Calculated properties

HSE06 run on MgZn4STe4 (I-4m2), under uniaxial strain of +3% in the [110] direction finished: computed electronic band gap = 2.15 eV